Relaxed structures from a DFT study of an adlayer of MoO2 on Mo(111)

They can include metastable forms and reference structures, such as a clean host or a free molecule. Learned potentials proposed many of the starting structures, and made any amorphous part.

A slab (Mo85O2), relaxed in rev-vdW-DF2 with the first 42 atoms held:
87
Lattice="11.7814 0 0 -5.8907 10.203 0 0 0 27.5" pbc="T T F"
Mo 9.257 0.486 6
Mo 1.683 1.943 6
Mo 5.891 3.401 6
Mo -1.683 4.859 6
Mo 2.525 6.316 6
Mo 6.732 7.774 6
Mo -0.841 9.231 6
Mo 6.732 0.972 6.909
Mo -0.841 2.429 6.909
Mo 3.366 3.887 6.909
Mo 7.574 5.344 6.909
Mo 0 6.802 6.909
Mo 4.208 8.26 6.909
Mo -3.366 9.717 6.909
Mo 0 0 7.818
Mo 4.208 1.458 7.818
Mo 8.415 2.915 7.818
Mo 0.842 4.373 7.818
Mo 5.049 5.83 7.818
Mo -2.525 7.288 7.818
Mo 1.683 8.745 7.818
Mo 9.257 0.486 8.727
Mo 1.683 1.943 8.727
Mo 5.891 3.401 8.727
Mo -1.683 4.859 8.727
Mo 2.525 6.316 8.727
Mo 6.732 7.774 8.727
Mo -0.841 9.231 8.727
Mo 6.732 0.972 9.636
Mo -0.841 2.429 9.636
Mo 3.366 3.887 9.636
Mo 7.574 5.344 9.636
Mo 0 6.802 9.636
Mo 4.208 8.26 9.636
Mo -3.366 9.717 9.636
Mo 0 0 10.545
Mo 4.208 1.458 10.545
Mo 8.415 2.915 10.545
Mo 0.842 4.373 10.545
Mo 5.049 5.83 10.545
Mo -2.525 7.288 10.545
Mo 1.683 8.745 10.545
Mo 6.722 7.778 11.449
Mo 9.261 0.485 11.474
Mo 1.682 1.94 11.464
Mo 5.891 3.408 11.466
Mo -1.686 4.857 11.467
Mo 2.525 6.32 11.471
Mo -0.835 9.232 11.464
Mo 6.74 0.965 12.393
Mo -0.848 2.428 12.396
Mo 3.365 3.882 12.391
Mo 7.577 5.338 12.4
Mo 0.006 6.796 12.392
Mo 4.199 8.268 12.407
Mo -3.363 9.712 12.396
Mo 4.206 1.448 13.279
Mo 8.402 2.923 13.295
Mo 0.834 4.369 13.293
Mo 5.04 5.847 13.298
Mo -2.519 7.285 13.27
Mo 1.69 8.748 13.307
Mo 5.882 10.186 13.312
Mo 6.756 7.766 14.206
Mo 9.286 0.481 14.306
Mo 1.665 1.94 14.254
Mo 5.876 3.383 14.265
Mo -1.681 4.881 14.274
Mo 2.528 6.311 14.261
Mo -0.845 9.196 14.261
Mo 6.724 0.966 15.011
Mo -0.864 2.47 15.023
Mo 3.353 3.862 15.01
Mo 0.011 6.787 15.021
Mo -3.335 9.74 15.023
Mo 7.578 5.335 15.059
Mo 4.127 8.265 15.156
Mo 4.206 1.455 15.745
Mo 0.827 4.365 15.749
Mo 0.057 0.062 15.807
Mo 8.385 2.909 15.753
Mo 5.027 5.761 15.784
Mo 1.619 8.777 15.78
Mo -2.504 7.314 15.881
Mo 6.69 7.855 16.747
O 4.795 7.415 17.003
O -3.41 7.694 17.59

A slab (Mo85O2), relaxed in rev-vdW-DF2 with the first 42 atoms held:
87
Lattice="11.7814 0 0 -5.8907 10.203 0 0 0 27.5" pbc="T T F"
Mo 9.257 0.486 6
Mo 1.683 1.943 6
Mo 5.891 3.401 6
Mo -1.683 4.859 6
Mo 2.525 6.316 6
Mo 6.732 7.774 6
Mo -0.841 9.231 6
Mo 6.732 0.972 6.909
Mo -0.841 2.429 6.909
Mo 3.366 3.887 6.909
Mo 7.574 5.344 6.909
Mo 0 6.802 6.909
Mo 4.208 8.26 6.909
Mo -3.366 9.717 6.909
Mo 0 0 7.818
Mo 4.208 1.458 7.818
Mo 8.415 2.915 7.818
Mo 0.842 4.373 7.818
Mo 5.049 5.83 7.818
Mo -2.525 7.288 7.818
Mo 1.683 8.745 7.818
Mo 9.257 0.486 8.727
Mo 1.683 1.943 8.727
Mo 5.891 3.401 8.727
Mo -1.683 4.859 8.727
Mo 2.525 6.316 8.727
Mo 6.732 7.774 8.727
Mo -0.841 9.231 8.727
Mo 6.732 0.972 9.636
Mo -0.841 2.429 9.636
Mo 3.366 3.887 9.636
Mo 7.574 5.344 9.636
Mo 0 6.802 9.636
Mo 4.208 8.26 9.636
Mo -3.366 9.717 9.636
Mo 0 0 10.545
Mo 4.208 1.458 10.545
Mo 8.415 2.915 10.545
Mo 0.842 4.373 10.545
Mo 5.049 5.83 10.545
Mo -2.525 7.288 10.545
Mo 1.683 8.745 10.545
Mo 9.266 0.484 11.442
Mo 1.681 1.94 11.468
Mo 5.895 3.402 11.463
Mo -1.681 4.856 11.47
Mo 2.527 6.32 11.473
Mo 6.726 7.777 11.47
Mo -0.836 9.235 11.462
Mo 6.732 0.969 12.39
Mo -0.832 2.425 12.403
Mo 3.356 3.88 12.386
Mo 7.567 5.348 12.391
Mo -0.008 6.8 12.39
Mo 4.218 8.253 12.408
Mo -3.361 9.712 12.386
Mo 11.77 0.001 13.302
Mo 4.216 1.465 13.29
Mo 8.428 2.916 13.302
Mo 0.828 4.361 13.301
Mo 5.034 5.829 13.297
Mo -2.535 7.29 13.288
Mo 1.692 8.738 13.302
Mo 9.266 0.478 14.193
Mo 1.644 1.914 14.293
Mo 5.875 3.417 14.254
Mo -1.695 4.853 14.255
Mo 2.504 6.318 14.257
Mo 6.7 7.804 14.299
Mo -0.871 9.228 14.254
Mo 3.345 3.887 15.007
Mo 7.55 5.352 15.008
Mo -0.034 6.8 15.012
Mo -3.316 9.71 15.02
Mo 6.712 0.976 15.057
Mo -0.814 2.509 15.154
Mo 4.195 8.154 15.158
Mo -2.538 7.286 15.745
Mo 4.214 1.482 15.755
Mo 8.355 2.937 15.804
Mo 0.878 4.408 15.778
Mo 5.054 5.747 15.781
Mo 1.613 8.739 15.803
Mo -5.77 10.174 15.795
Mo 9.451 0.438 16.648
O 9.905 2.329 17.009
O 3.276 8.72 17.013

A slab (Mo85O2), relaxed in rev-vdW-DF2 with the first 42 atoms held:
87
Lattice="11.7814 0 0 -5.8907 10.203 0 0 0 27.5" pbc="T T F"
Mo 9.257 0.486 6
Mo 1.683 1.943 6
Mo 5.891 3.401 6
Mo -1.683 4.859 6
Mo 2.525 6.316 6
Mo 6.732 7.774 6
Mo -0.841 9.231 6
Mo 6.732 0.972 6.909
Mo -0.841 2.429 6.909
Mo 3.366 3.887 6.909
Mo 7.574 5.344 6.909
Mo 0 6.802 6.909
Mo 4.208 8.26 6.909
Mo -3.366 9.717 6.909
Mo 0 0 7.818
Mo 4.208 1.458 7.818
Mo 8.415 2.915 7.818
Mo 0.842 4.373 7.818
Mo 5.049 5.83 7.818
Mo -2.525 7.288 7.818
Mo 1.683 8.745 7.818
Mo 9.257 0.486 8.727
Mo 1.683 1.943 8.727
Mo 5.891 3.401 8.727
Mo -1.683 4.859 8.727
Mo 2.525 6.316 8.727
Mo 6.732 7.774 8.727
Mo -0.841 9.231 8.727
Mo 6.732 0.972 9.636
Mo -0.841 2.429 9.636
Mo 3.366 3.887 9.636
Mo 7.574 5.344 9.636
Mo 0 6.802 9.636
Mo 4.208 8.26 9.636
Mo -3.366 9.717 9.636
Mo 0 0 10.545
Mo 4.208 1.458 10.545
Mo 8.415 2.915 10.545
Mo 0.842 4.373 10.545
Mo 5.049 5.83 10.545
Mo -2.525 7.288 10.545
Mo 1.683 8.745 10.545
Mo 9.261 0.487 11.461
Mo 1.687 1.946 11.468
Mo 5.89 3.397 11.468
Mo -1.679 4.859 11.468
Mo 2.521 6.315 11.47
Mo 6.726 7.775 11.464
Mo -0.844 9.236 11.453
Mo 6.732 0.966 12.411
Mo -0.841 2.427 12.396
Mo 3.362 3.883 12.403
Mo 7.57 5.335 12.394
Mo 0.002 6.795 12.402
Mo 4.212 8.252 12.394
Mo -3.368 9.712 12.407
Mo 0.004 0.002 13.289
Mo 4.208 1.442 13.302
Mo 8.41 2.907 13.288
Mo 0.828 4.386 13.292
Mo 5.046 5.826 13.29
Mo -2.533 7.279 13.26
Mo 1.684 8.743 13.265
Mo -0.832 9.189 14.234
Mo 9.251 0.454 14.262
Mo 1.688 1.961 14.284
Mo 5.867 3.389 14.282
Mo -1.711 4.871 14.285
Mo 2.525 6.331 14.291
Mo 6.756 7.756 14.271
Mo 6.744 0.997 15.04
Mo -0.849 2.427 15.009
Mo 3.347 3.915 15.026
Mo 7.55 5.321 15.018
Mo 4.231 8.258 15.014
Mo -3.399 9.73 15.037
Mo -0.011 6.804 15.061
Mo -0.004 0.029 15.749
Mo 8.415 2.913 15.749
Mo 0.822 4.369 15.745
Mo 5.036 5.829 15.743
Mo 4.204 1.413 15.796
Mo 1.752 8.76 15.843
Mo -2.605 7.255 15.851
Mo -0.834 9.179 16.862
O 0.9 9.29 17.547
O -2.245 8.176 17.562

A slab (Mo87O6), relaxed in rev-vdW-DF2 with the first 42 atoms held:
93
Lattice="11.7814 0 0 -5.8907 10.203 0 0 0 27.5" pbc="T T F"
Mo 9.257 0.486 6
Mo 1.683 1.943 6
Mo 5.891 3.401 6
Mo -1.683 4.859 6
Mo 2.525 6.316 6
Mo 6.732 7.774 6
Mo -0.841 9.231 6
Mo 6.732 0.972 6.909
Mo -0.841 2.429 6.909
Mo 3.366 3.887 6.909
Mo 7.574 5.344 6.909
Mo 0 6.802 6.909
Mo 4.208 8.26 6.909
Mo -3.366 9.717 6.909
Mo 0 0 7.818
Mo 4.208 1.458 7.818
Mo 8.415 2.915 7.818
Mo 0.842 4.373 7.818
Mo 5.049 5.83 7.818
Mo -2.525 7.288 7.818
Mo 1.683 8.745 7.818
Mo 9.257 0.486 8.727
Mo 1.683 1.943 8.727
Mo 5.891 3.401 8.727
Mo -1.683 4.859 8.727
Mo 2.525 6.316 8.727
Mo 6.732 7.774 8.727
Mo -0.841 9.231 8.727
Mo 6.732 0.972 9.636
Mo -0.841 2.429 9.636
Mo 3.366 3.887 9.636
Mo 7.574 5.344 9.636
Mo 0 6.802 9.636
Mo 4.208 8.26 9.636
Mo -3.366 9.717 9.636
Mo 0 0 10.545
Mo 4.208 1.458 10.545
Mo 8.415 2.915 10.545
Mo 0.842 4.373 10.545
Mo 5.049 5.83 10.545
Mo -2.525 7.288 10.545
Mo 1.683 8.745 10.545
Mo 5.898 3.413 11.447
Mo 9.257 0.495 11.456
Mo 1.671 1.94 11.467
Mo -1.682 4.856 11.475
Mo 2.528 6.323 11.478
Mo 6.721 7.771 11.455
Mo -0.842 9.233 11.46
Mo 6.741 0.967 12.391
Mo -0.846 2.435 12.402
Mo 3.357 3.883 12.376
Mo 7.567 5.347 12.395
Mo -0.007 6.797 12.386
Mo 4.214 8.269 12.391
Mo -3.363 9.696 12.382
Mo 4.201 1.446 13.25
Mo 11.776 0.002 13.31
Mo 8.416 2.937 13.311
Mo 0.837 4.37 13.303
Mo 5.039 5.834 13.317
Mo -2.52 7.277 13.28
Mo 1.677 8.755 13.279
Mo 9.275 0.463 14.19
Mo 1.696 1.921 14.2
Mo 5.868 3.389 14.17
Mo 2.505 6.369 14.22
Mo 6.741 7.747 14.192
Mo -0.845 9.212 14.228
Mo -1.708 4.86 14.251
Mo 3.303 3.857 14.999
Mo 0.005 6.8 15.007
Mo -3.322 9.72 15.014
Mo 6.666 0.968 15.05
Mo -0.77 2.513 15.138
Mo 7.613 5.421 15.169
Mo 4.112 8.294 15.15
Mo 0.882 4.453 15.783
Mo 4.171 1.479 15.897
Mo 8.383 2.842 15.859
Mo 4.927 5.744 15.886
Mo -2.525 7.345 15.93
Mo 1.626 8.829 15.941
Mo -5.764 10.179 15.894
Mo 9.286 0.617 16.76
Mo 5.821 3.517 16.771
Mo 6.649 7.868 16.776
O -0.695 1.442 16.99
O 7.616 4.308 17
O 4.749 7.38 17.022
O 4.595 2.317 17.6
O -3.42 7.74 17.609
O 2.083 9.701 17.605

A slab (Mo87O6), relaxed in rev-vdW-DF2 with the first 42 atoms held:
93
Lattice="11.7814 0 0 -5.8907 10.203 0 0 0 27.5" pbc="T T F"
Mo 9.257 0.486 6
Mo 1.683 1.943 6
Mo 5.891 3.401 6
Mo -1.683 4.859 6
Mo 2.525 6.316 6
Mo 6.732 7.774 6
Mo -0.841 9.231 6
Mo 6.732 0.972 6.909
Mo -0.841 2.429 6.909
Mo 3.366 3.887 6.909
Mo 7.574 5.344 6.909
Mo 0 6.802 6.909
Mo 4.208 8.26 6.909
Mo -3.366 9.717 6.909
Mo 0 0 7.818
Mo 4.208 1.458 7.818
Mo 8.415 2.915 7.818
Mo 0.842 4.373 7.818
Mo 5.049 5.83 7.818
Mo -2.525 7.288 7.818
Mo 1.683 8.745 7.818
Mo 9.257 0.486 8.727
Mo 1.683 1.943 8.727
Mo 5.891 3.401 8.727
Mo -1.683 4.859 8.727
Mo 2.525 6.316 8.727
Mo 6.732 7.774 8.727
Mo -0.841 9.231 8.727
Mo 6.732 0.972 9.636
Mo -0.841 2.429 9.636
Mo 3.366 3.887 9.636
Mo 7.574 5.344 9.636
Mo 0 6.802 9.636
Mo 4.208 8.26 9.636
Mo -3.366 9.717 9.636
Mo 0 0 10.545
Mo 4.208 1.458 10.545
Mo 8.415 2.915 10.545
Mo 0.842 4.373 10.545
Mo 5.049 5.83 10.545
Mo -2.525 7.288 10.545
Mo 1.683 8.745 10.545
Mo -1.682 4.869 11.442
Mo 9.257 0.495 11.461
Mo 1.683 1.957 11.454
Mo 5.887 3.402 11.474
Mo 2.528 6.312 11.476
Mo 6.734 7.779 11.479
Mo -0.852 9.232 11.452
Mo 6.739 0.952 12.375
Mo -0.834 2.427 12.394
Mo 3.36 3.896 12.396
Mo 7.56 5.361 12.39
Mo -0.008 6.804 12.393
Mo 4.214 8.247 12.382
Mo -3.363 9.732 12.385
Mo -0.002 0.006 13.278
Mo 4.198 1.461 13.305
Mo 8.405 2.929 13.282
Mo 0.841 4.397 13.315
Mo 5.051 5.828 13.317
Mo -2.543 7.299 13.296
Mo 1.697 8.731 13.27
Mo 9.274 0.432 14.217
Mo 1.698 1.928 14.185
Mo 5.881 3.387 14.196
Mo -1.701 4.879 14.167
Mo 2.496 6.317 14.25
Mo -0.83 9.207 14.183
Mo 6.744 7.81 14.252
Mo 6.789 0.955 14.995
Mo 4.216 8.252 15.009
Mo -0.894 2.421 15.055
Mo 3.417 3.961 15.134
Mo 7.454 5.31 15.136
Mo 0.067 6.889 15.172
Mo -3.457 9.777 15.154
Mo 8.404 2.864 15.796
Mo 5.024 5.91 15.813
Mo 11.732 0.074 15.945
Mo 4.346 1.448 15.894
Mo 0.788 4.308 15.881
Mo -2.589 7.294 15.853
Mo 1.701 8.805 15.936
Mo -1.815 5.072 16.676
Mo 1.704 2.07 16.765
Mo -0.882 9.367 16.782
O 3.502 2.902 16.993
O 8.107 4.453 17.016
O 0.027 5.772 17.008
O -2.791 8.893 17.022
O 0.403 0.944 17.616
O 0.826 9.21 17.624

A slab (Mo87O6), relaxed in rev-vdW-DF2 with the first 42 atoms held:
93
Lattice="11.7814 0 0 -5.8907 10.203 0 0 0 27.5" pbc="T T F"
Mo 9.257 0.486 6
Mo 1.683 1.943 6
Mo 5.891 3.401 6
Mo -1.683 4.859 6
Mo 2.525 6.316 6
Mo 6.732 7.774 6
Mo -0.841 9.231 6
Mo 6.732 0.972 6.909
Mo -0.841 2.429 6.909
Mo 3.366 3.887 6.909
Mo 7.574 5.344 6.909
Mo 0 6.802 6.909
Mo 4.208 8.26 6.909
Mo -3.366 9.717 6.909
Mo 0 0 7.818
Mo 4.208 1.458 7.818
Mo 8.415 2.915 7.818
Mo 0.842 4.373 7.818
Mo 5.049 5.83 7.818
Mo -2.525 7.288 7.818
Mo 1.683 8.745 7.818
Mo 9.257 0.486 8.727
Mo 1.683 1.943 8.727
Mo 5.891 3.401 8.727
Mo -1.683 4.859 8.727
Mo 2.525 6.316 8.727
Mo 6.732 7.774 8.727
Mo -0.841 9.231 8.727
Mo 6.732 0.972 9.636
Mo -0.841 2.429 9.636
Mo 3.366 3.887 9.636
Mo 7.574 5.344 9.636
Mo 0 6.802 9.636
Mo 4.208 8.26 9.636
Mo -3.366 9.717 9.636
Mo 0 0 10.545
Mo 4.208 1.458 10.545
Mo 8.415 2.915 10.545
Mo 0.842 4.373 10.545
Mo 5.049 5.83 10.545
Mo -2.525 7.288 10.545
Mo 1.683 8.745 10.545
Mo 9.264 0.497 11.45
Mo 6.725 7.779 11.449
Mo 1.681 1.94 11.471
Mo 5.889 3.413 11.476
Mo -1.693 4.861 11.452
Mo 2.533 6.321 11.469
Mo -0.848 9.227 11.468
Mo 6.734 0.96 12.375
Mo -0.85 2.437 12.391
Mo 3.36 3.882 12.377
Mo 7.58 5.358 12.397
Mo 0.006 6.785 12.384
Mo 4.216 8.269 12.393
Mo -3.37 9.723 12.4
Mo -0.008 0.024 13.299
Mo 4.209 1.45 13.292
Mo 8.404 2.923 13.313
Mo 0.837 4.364 13.274
Mo 5.037 5.852 13.31
Mo -2.527 7.295 13.314
Mo 1.69 8.735 13.265
Mo 9.256 0.464 14.188
Mo 1.655 1.944 14.243
Mo 5.892 3.419 14.206
Mo -1.677 4.842 14.188
Mo 2.509 6.316 14.232
Mo 6.754 7.785 14.184
Mo -0.822 9.206 14.205
Mo 6.666 0.935 14.998
Mo 3.369 3.866 14.986
Mo 0.035 6.805 15.02
Mo -3.261 9.811 15.144
Mo -0.818 2.533 15.158
Mo 7.494 5.382 15.156
Mo 4.108 8.249 15.183
Mo 4.252 1.543 15.787
Mo 4.997 5.827 15.829
Mo 0.024 0.028 15.854
Mo 8.287 2.826 15.892
Mo 0.845 4.435 15.926
Mo -2.435 7.269 15.908
Mo 1.63 8.788 15.935
Mo 6.685 8.013 16.676
Mo 9.202 0.617 16.773
Mo -1.755 4.957 16.779
O -0.787 1.43 17.017
O 8.131 4.455 17.035
O -3.245 8.735 17.004
O 4.839 7.402 17.078
O -0.042 4.825 17.61
O 2.059 9.646 17.619

A slab (Mo87O6), relaxed in rev-vdW-DF2 with the first 42 atoms held:
93
Lattice="11.7814 0 0 -5.8907 10.203 0 0 0 27.5" pbc="T T F"
Mo 9.257 0.486 6
Mo 1.683 1.943 6
Mo 5.891 3.401 6
Mo -1.683 4.859 6
Mo 2.525 6.316 6
Mo 6.732 7.774 6
Mo -0.841 9.231 6
Mo 6.732 0.972 6.909
Mo -0.841 2.429 6.909
Mo 3.366 3.887 6.909
Mo 7.574 5.344 6.909
Mo 0 6.802 6.909
Mo 4.208 8.26 6.909
Mo -3.366 9.717 6.909
Mo 0 0 7.818
Mo 4.208 1.458 7.818
Mo 8.415 2.915 7.818
Mo 0.842 4.373 7.818
Mo 5.049 5.83 7.818
Mo -2.525 7.288 7.818
Mo 1.683 8.745 7.818
Mo 9.257 0.486 8.727
Mo 1.683 1.943 8.727
Mo 5.891 3.401 8.727
Mo -1.683 4.859 8.727
Mo 2.525 6.316 8.727
Mo 6.732 7.774 8.727
Mo -0.841 9.231 8.727
Mo 6.732 0.972 9.636
Mo -0.841 2.429 9.636
Mo 3.366 3.887 9.636
Mo 7.574 5.344 9.636
Mo 0 6.802 9.636
Mo 4.208 8.26 9.636
Mo -3.366 9.717 9.636
Mo 0 0 10.545
Mo 4.208 1.458 10.545
Mo 8.415 2.915 10.545
Mo 0.842 4.373 10.545
Mo 5.049 5.83 10.545
Mo -2.525 7.288 10.545
Mo 1.683 8.745 10.545
Mo 9.262 0.495 11.452
Mo 1.678 1.939 11.47
Mo 5.893 3.414 11.476
Mo -1.694 4.858 11.452
Mo 2.531 6.325 11.471
Mo 6.723 7.777 11.458
Mo -0.843 9.227 11.463
Mo 6.735 0.96 12.389
Mo -0.854 2.436 12.397
Mo 3.363 3.883 12.373
Mo 7.576 5.35 12.396
Mo 0.006 6.786 12.383
Mo 4.215 8.271 12.396
Mo -3.363 9.714 12.395
Mo 11.759 0.014 13.313
Mo 4.216 1.45 13.279
Mo 8.41 2.927 13.32
Mo 0.837 4.368 13.273
Mo 5.038 5.853 13.308
Mo -2.524 7.279 13.302
Mo 1.691 8.736 13.273
Mo 9.256 0.465 14.198
Mo 1.661 1.959 14.218
Mo 5.894 3.411 14.222
Mo -1.678 4.864 14.198
Mo 2.502 6.313 14.23
Mo 6.768 7.772 14.201
Mo -0.827 9.183 14.212
Mo 6.663 0.946 15.013
Mo 3.362 3.852 14.982
Mo 0.032 6.805 15.022
Mo -3.318 9.792 15.011
Mo -0.81 2.528 15.153
Mo 7.49 5.393 15.161
Mo 4.125 8.256 15.178
Mo 4.202 1.488 15.762
Mo 4.969 5.801 15.812
Mo 0.101 0.01 15.896
Mo 8.31 2.839 15.894
Mo 0.856 4.425 15.929
Mo 1.637 8.789 15.93
Mo -2.474 7.329 15.976
Mo 9.239 0.619 16.766
Mo -1.725 4.965 16.775
Mo 6.665 7.923 16.769
O -0.749 1.425 17.018
O 8.145 4.493 17.016
O 4.796 7.38 17.062
O -0.041 4.776 17.627
O -3.395 7.938 17.584
O 2.074 9.67 17.604

A slab (Mo88O8), relaxed in rev-vdW-DF2 with the first 42 atoms held:
96
Lattice="11.7814 0 0 -5.8907 10.203 0 0 0 27.5" pbc="T T F"
Mo 9.257 0.486 6
Mo 1.683 1.943 6
Mo 5.891 3.401 6
Mo -1.683 4.859 6
Mo 2.525 6.316 6
Mo 6.732 7.774 6
Mo -0.841 9.231 6
Mo 6.732 0.972 6.909
Mo -0.841 2.429 6.909
Mo 3.366 3.887 6.909
Mo 7.574 5.344 6.909
Mo 0 6.802 6.909
Mo 4.208 8.26 6.909
Mo -3.366 9.717 6.909
Mo 0 0 7.818
Mo 4.208 1.458 7.818
Mo 8.415 2.915 7.818
Mo 0.842 4.373 7.818
Mo 5.049 5.83 7.818
Mo -2.525 7.288 7.818
Mo 1.683 8.745 7.818
Mo 9.257 0.486 8.727
Mo 1.683 1.943 8.727
Mo 5.891 3.401 8.727
Mo -1.683 4.859 8.727
Mo 2.525 6.316 8.727
Mo 6.732 7.774 8.727
Mo -0.841 9.231 8.727
Mo 6.732 0.972 9.636
Mo -0.841 2.429 9.636
Mo 3.366 3.887 9.636
Mo 7.574 5.344 9.636
Mo 0 6.802 9.636
Mo 4.208 8.26 9.636
Mo -3.366 9.717 9.636
Mo 0 0 10.545
Mo 4.208 1.458 10.545
Mo 8.415 2.915 10.545
Mo 0.842 4.373 10.545
Mo 5.049 5.83 10.545
Mo -2.525 7.288 10.545
Mo 1.683 8.745 10.545
Mo 1.688 1.951 11.447
Mo 9.254 0.477 11.456
Mo 5.889 3.407 11.478
Mo -1.682 4.856 11.48
Mo 2.52 6.317 11.461
Mo 6.732 7.775 11.476
Mo -0.84 9.237 11.457
Mo 6.747 0.963 12.383
Mo -0.855 2.413 12.378
Mo 3.361 3.901 12.379
Mo 7.57 5.343 12.383
Mo -0.003 6.806 12.381
Mo 4.2 8.245 12.381
Mo -3.357 9.711 12.382
Mo 4.219 1.493 13.291
Mo 8.4 2.905 13.285
Mo 0.821 4.362 13.296
Mo 5.049 5.84 13.298
Mo -2.532 7.283 13.282
Mo 1.689 8.74 13.276
Mo 5.893 10.171 13.284
Mo 1.679 1.937 14.133
Mo 9.253 0.471 14.195
Mo 5.908 3.436 14.225
Mo -1.742 4.868 14.217
Mo 2.527 6.306 14.205
Mo 6.732 7.747 14.235
Mo -0.833 9.207 14.177
Mo -0.896 2.393 15.034
Mo 7.571 5.347 15.027
Mo 6.748 1.039 15.135
Mo 3.392 3.96 15.131
Mo -0.111 6.779 15.121
Mo -3.345 9.714 15.064
Mo 4.286 8.213 15.155
Mo 4.172 1.443 15.842
Mo 1.672 8.726 15.836
Mo 8.44 2.899 15.947
Mo 0.735 4.27 15.859
Mo 0.065 0.068 15.96
Mo 5.017 5.861 15.981
Mo -2.538 7.33 15.956
Mo 9.228 0.344 16.803
Mo 1.684 2.086 16.778
Mo 2.382 6.361 16.793
Mo -0.732 9.275 16.8
O 5.74 0.935 17.005
O 3.452 2.921 17.009
O 0.466 5.891 16.981
O 4.66 9.105 16.998
O 8.565 1.916 17.627
O 4.076 6.211 17.642
O -1.777 7.926 17.643
O 0.518 0.958 17.697

A slab (Mo88O8), relaxed in rev-vdW-DF2 with the first 42 atoms held:
96
Lattice="11.7814 0 0 -5.8907 10.203 0 0 0 27.5" pbc="T T F"
Mo 9.257 0.486 6
Mo 1.683 1.943 6
Mo 5.891 3.401 6
Mo -1.683 4.859 6
Mo 2.525 6.316 6
Mo 6.732 7.774 6
Mo -0.841 9.231 6
Mo 6.732 0.972 6.909
Mo -0.841 2.429 6.909
Mo 3.366 3.887 6.909
Mo 7.574 5.344 6.909
Mo 0 6.802 6.909
Mo 4.208 8.26 6.909
Mo -3.366 9.717 6.909
Mo 0 0 7.818
Mo 4.208 1.458 7.818
Mo 8.415 2.915 7.818
Mo 0.842 4.373 7.818
Mo 5.049 5.83 7.818
Mo -2.525 7.288 7.818
Mo 1.683 8.745 7.818
Mo 9.257 0.486 8.727
Mo 1.683 1.943 8.727
Mo 5.891 3.401 8.727
Mo -1.683 4.859 8.727
Mo 2.525 6.316 8.727
Mo 6.732 7.774 8.727
Mo -0.841 9.231 8.727
Mo 6.732 0.972 9.636
Mo -0.841 2.429 9.636
Mo 3.366 3.887 9.636
Mo 7.574 5.344 9.636
Mo 0 6.802 9.636
Mo 4.208 8.26 9.636
Mo -3.366 9.717 9.636
Mo 0 0 10.545
Mo 4.208 1.458 10.545
Mo 8.415 2.915 10.545
Mo 0.842 4.373 10.545
Mo 5.049 5.83 10.545
Mo -2.525 7.288 10.545
Mo 1.683 8.745 10.545
Mo 5.894 3.404 11.45
Mo -0.844 9.232 11.447
Mo 9.259 0.493 11.458
Mo 1.677 1.942 11.48
Mo -1.684 4.862 11.479
Mo 2.517 6.326 11.484
Mo 6.726 7.777 11.458
Mo 6.739 0.959 12.395
Mo -0.836 2.44 12.395
Mo 3.357 3.882 12.369
Mo 7.565 5.345 12.372
Mo -0.016 6.793 12.384
Mo 4.217 8.269 12.382
Mo -3.362 9.686 12.373
Mo 0.012 0.014 13.304
Mo 4.191 1.435 13.285
Mo 8.414 2.921 13.296
Mo 0.826 4.385 13.311
Mo 5.032 5.832 13.288
Mo -2.523 7.28 13.294
Mo 1.671 8.744 13.305
Mo 5.874 3.4 14.149
Mo 9.294 0.474 14.168
Mo 1.722 1.917 14.21
Mo 2.503 6.361 14.205
Mo 6.737 7.737 14.196
Mo -0.845 9.208 14.184
Mo -1.709 4.873 14.259
Mo 3.305 3.884 14.989
Mo 6.682 0.974 15.113
Mo -0.773 2.513 15.123
Mo 7.545 5.361 15.111
Mo 0.039 6.744 15.15
Mo 4.142 8.315 15.118
Mo -3.375 9.721 15.141
Mo 0.886 4.393 15.82
Mo 8.378 2.848 15.859
Mo 4.889 5.747 15.882
Mo -5.819 10.165 15.89
Mo 4.239 1.508 15.992
Mo -2.616 7.223 15.969
Mo 1.678 8.871 16.013
Mo -0.978 9.069 16.685
Mo 9.314 0.642 16.789
Mo 5.798 3.579 16.797
Mo 6.574 7.792 16.796
O 3.343 0.013 17.025
O -0.647 1.467 16.981
O 7.626 4.304 16.991
O 4.657 7.377 17.006
O 0.382 7.648 17.018
O 4.571 2.479 17.686
O -3.542 7.526 17.658
O 2.204 9.765 17.713
